r2SCAN predicts that a Zn atom (bonded to 3 O and 1 H; to 4 O without the defect; 1.56 Å from the defect) at an O vacancy holding one H (charge -1; as H on metal; the missing O was bonded to 1 In and 3 Zn; nearest metals Zn at 1.6 Å, Zn at 1.8 Å, In at 2.0 Å, Zn at 2.1 Å and Zn at 3.5 Å) in amorphous oxide with a metal composition of In:Ga:Zn = 1:1:4 (remark: such values missed their lab check; a learned potential made the glass; it may ionize in a larger cell; metals trap two of the electrons, and in HSE06 such forms are almost never as stable as charge +1) has a nuclear quadrupole coupling constant C_Q of ⁶⁷Zn of 24.1 MHz and an EFG asymmetry parameter η of 0.62. r²SCAN with semicore states predicts that a Zn atom (bonded to 4 O at 1.86 to 2.00 Å) in amorphous InGaZnO4 (a-InGaZnO4) (defect-free quenched configuration #2) (remark: such values missed their lab check; a learned potential made the glass) has a nuclear quadrupole coupling constant C_Q of ⁶⁷Zn of -22.8 MHz. LAK on r²SCAN geometries predicts that a Zn atom (bonded to 4 O; 3.59 Å from the defect) at interstitial H (charge -1; as a hydroxyl; nearest metals In at 2.3 Å, Zn at 2.5 Å, In at 2.6 Å, Zn at 2.8 Å and In at 2.9 Å) in amorphous In-Ga-Zn oxide (In:Ga:Zn = 4:2:3) (remark: such values missed their lab check; a learned potential made the glass; metals trap two of the electrons, and in HSE06 such forms are almost never as stable as charge +1; includes a lasting rearrangement of the glass) has a nuclear quadrupole coupling constant C_Q of ⁶⁷Zn of 17.8 MHz. HSE06 on r²SCAN geometries predicts that a Zn atom (bonded to 4 O at 1.96 to 2.03 Å) (the higher in coupling of 2 such) in amorphous oxide of In and Zn in the atomic ratio 1:3 (defect-free quenched configuration #4) (remark: such values missed their lab check; a learned potential made the glass) has a nuclear quadrupole coupling constant C_Q of ⁶⁷Zn of 21.5 MHz. LAK on r²SCAN geometries predicts that a Zn atom (bonded to 4 O; 3.19 Å from the defect) (the lower in coupling of 2 such) at an O vacancy holding two H (charge 0; as two H on metals; the missing O was bonded to 2 In and 1 Ga; nearest metals Ga at 1.8 Å, In at 2.1 Å, Zn at 3.0 Å, In at 3.2 Å and Zn at 3.4 Å) in amorphous oxide with a metal composition of In:Ga:Zn = 5:1:6 (remark: such values missed their lab check; a learned potential made the glass; includes a lasting rearrangement of the glass) has a nuclear quadrupole coupling constant C_Q of ⁶⁷Zn of -23.3 MHz. LAK on r²SCAN geometries gives a Zn atom (bonded to 4 O; 3.82 Å from the defect) at an O vacancy holding one H (charge +1; as H on metal; the missing O was bonded to 2 Ga and 1 Zn; nearest metals Ga at 1.8 Å, Zn at 1.9 Å, Zn at 2.5 Å, Ga at 3.2 Å and Zn at 3.6 Å) in amorphous oxide of Ga and Zn in the atomic ratio 1:2 (remark: such values missed their lab check; a learned potential made the glass; includes a lasting rearrangement of the glass) a nuclear quadrupole coupling constant C_Q of ⁶⁷Zn of -12.2 MHz. HSE06 on r²SCAN geometries gives a Zn atom (bonded to 4 O; 3.52 Å from the defect) at an O vacancy (charge 0; the missing O was bonded to 2 Ga and 2 Zn; nearest metals Ga at 1.4 Å, Ga at 1.6 Å, Zn at 2.1 Å, Zn at 2.5 Å and Zn at 3.3 Å) in amorphous oxide with a metal composition of In:Ga:Zn = 1:3:6 (remark: such values missed their lab check; a learned potential made the glass) a nuclear quadrupole coupling constant C_Q of ⁶⁷Zn of 22.3 MHz. r2SCAN gives a Zn atom (bonded to 4 O; 3.59 Å from the defect) at interstitial H (charge -1; as a hydroxyl; nearest metals Zn at 2.4 Å, Zn at 2.5 Å, In at 2.6 Å, Zn at 2.7 Å and In at 2.9 Å) in amorphous oxide of In and Zn in the atomic ratio 1:5 (remark: such values missed their lab check; a learned potential made the glass; it may ionize in a larger cell; metals trap two of the electrons, and in HSE06 such forms are almost never as stable as charge +1) a nuclear quadrupole coupling constant C_Q of ⁶⁷Zn of 19.0 MHz and an EFG asymmetry parameter η of 0.61. HSE06 on r²SCAN geometries predicts that a Zn atom (bonded to 4 O; 3.41 Å from the defect) at an O vacancy holding one H (charge -1; as H on metal; the missing O was bonded to 2 In and 1 Zn; nearest metals Zn at 1.8 Å, In at 2.1 Å, In at 2.3 Å, In at 3.3 Å and In at 3.4 Å) in amorphous oxide with a metal composition of In:Ga:Zn = 2:1:3 (remark: such values missed their lab check; a learned potential made the glass; metals trap two of the electrons, and in HSE06 such forms are almost never as stable as charge +1; includes a lasting rearrangement of the glass) has a nuclear quadrupole coupling constant C_Q of ⁶⁷Zn of 21.0 MHz. HSE06 on r²SCAN geometries predicts that a Zn atom (neighbours O at 1.95, 2.05 and 2.15 Å; H at 1.56 Å; nearest metal Ga at 3.05 Å; 1.56 Å from the defect) at an O vacancy holding two H (charge 0; as two H on metals; the missing O was bonded to 2 Ga and 2 Zn; nearest metals Ga at 1.9 Å, Zn at 2.3 Å, Zn at 2.7 Å, Zn at 3.0 Å and Ga at 3.0 Å) in amorphous oxide of Ga and Zn in the atomic ratio 1:1 (remark: such values missed their lab check; a learned potential made the glass) has a nuclear quadrupole coupling constant C_Q of ⁶⁷Zn of 31.5 MHz and an EFG asymmetry parameter η of 0.79. HSE06 on r²SCAN geometries gives a Zn atom (bonded to 4 O at 1.94 to 2.03 Å) in amorphous oxide with a metal composition of In:Ga:Zn = 1:1:2 (defect-free quenched configuration #5) (remark: such values missed their lab check; a learned potential made the glass) a nuclear quadrupole coupling constant C_Q of ⁶⁷Zn of -21.2 MHz. LAK on r²SCAN geometries predicts that a Zn atom (bonded to 5 O; 2.65 Å from the defect) at an O vacancy holding two H (charge +2; as one H on metal and a hydroxyl; the missing O was bonded to 2 In and 1 Ga; nearest metals In at 2.1 Å, In at 2.4 Å, Ga at 2.4 Å, Ga at 3.2 Å and Zn at 3.5 Å) in amorphous In-Ga-Zn oxide (In:Ga:Zn = 3:1:2) (remark: such values missed their lab check; a learned potential made the glass) has a nuclear quadrupole coupling constant C_Q of ⁶⁷Zn of 25.5 MHz. r²SCAN with semicore states gives a Zn atom (bonded to 4 O at 1.87 to 2.11 Å) in amorphous In-Ga-Zn oxide (In:Ga:Zn = 4:1:1) (defect-free, quenched sample 1) (remark: such values missed their lab check; a learned potential made the glass) a nuclear quadrupole coupling constant C_Q of ⁶⁷Zn of -32.6 MHz. LAK on r²SCAN geometries predicts that a Zn atom (bonded to 4 O at 1.94 to 2.11 Å) in amorphous oxide with a metal composition of In:Ga:Zn = 3:1:1 (defect-free quenched configuration #4) (remark: such values missed their lab check; a learned potential made the glass) has a nuclear quadrupole coupling constant C_Q of ⁶⁷Zn of 21.3 MHz. r2SCAN gives a Zn atom (bonded to 4 O; to 5 O without the defect; 3.77 Å from the defect) at interstitial H (charge -1; as H on metal; nearest metals Ga at 1.6 Å, Ga at 2.4 Å, Zn at 2.5 Å, Zn at 3.0 Å and In at 3.5 Å) in amorphous In-Ga-Zn oxide (In:Ga:Zn = 2:2:1) (remark: such values missed their lab check; a learned potential made the glass; usually not the lowest form at this charge; includes a lasting rearrangement of the glass) a nuclear quadrupole coupling constant C_Q of ⁶⁷Zn of 8.9 MHz and an EFG asymmetry parameter η of 0.88. r²SCAN with semicore states gives a Zn atom (bonded to 5 O at 1.99 to 2.22 Å) in amorphous oxide of In and Zn in the atomic ratio 2:1 (defect-free quenched configuration #1) (remark: such values missed their lab check; a learned potential made the glass) a nuclear quadrupole coupling constant C_Q of ⁶⁷Zn of 10.5 MHz. r2SCAN gives a Zn atom (bonded to 5 O; 3.12 Å from the defect) at an O vacancy (charge +2; the missing O was bonded to 2 In and 2 Ga; nearest metals In at 2.2 Å, In at 2.5 Å, Ga at 2.5 Å, Ga at 2.6 Å and In at 3.0 Å) in amorphous oxide with a metal composition of In:Ga:Zn = 2:1:1 (remark: such values missed their lab check; a learned potential made the glass; includes a lasting rearrangement of the glass) a nuclear quadrupole coupling constant C_Q of ⁶⁷Zn of -19.4 MHz and an EFG asymmetry parameter η of 0.53. LAK on r²SCAN geometries gives a Zn atom (bonded to 4 O; 3.86 Å from the defect) at an O vacancy holding one H (charge -1; as H on metal; the missing O was bonded to 3 In and 1 Ga; nearest metals Ga at 1.6 Å, In at 2.2 Å, In at 2.4 Å, In at 2.5 Å and Ga at 3.4 Å) in amorphous oxide with a metal composition of In:Ga:Zn = 2:1:2 (remark: such values missed their lab check; a learned potential made the glass; the structure isn't a minimum in HSE06; it may ionize in a larger cell; metals trap two of the electrons, and in HSE06 such forms are almost never as stable as charge +1) a nuclear quadrupole coupling constant C_Q of ⁶⁷Zn of -32.0 MHz.